Calculated properties

| Compound | System | Functional | Remark | Result |
|---|---|---|---|---|
| amorphous Si3N4 with 4.3 NH2 and 4.3 NH per nm² | surface N atom (bonded to H and 2 Si, and to Ru of the adsorbate; donating an H bond to N; 2.0 Å below the adsorbate-free surface's top heavy atom) beside intact adsorbed RuO4, coverage 0.86 per nm² | HSE06 ΔSCF on r2SCAN+rVV10 geometries | its lab check passed, but had no case like this; one small patch, and a learned potential made the glass; the surface is metastable, as it has a lower form; a bond of the surface opens | N 1s BE (vs. E_vac of the adsorbate-free surface, one-point calibration to experiment) 402.06 eV; N 1s core-level shift with respect to the substrate line 0.99 eV |
| am-SiO2 with a surface OH concentration of 4.1 per nm² | N atom (in a molecule with no bond to the surface; bonded to 2 H and C; accepting an H bond from O, donating an H bond to O) of intact adsorbed BuNH2, θ = 0.69 nm⁻² | HSE06 ΔSCF on r2SCAN+rVV10 geometries | its lab check passed, but had no case like this; one small patch, and a learned potential made the glass; the surface is metastable, as it has a lower form | N 1s BE (vs. E_vac of the adsorbate-free surface, one-point calibration to experiment) 405.16 eV |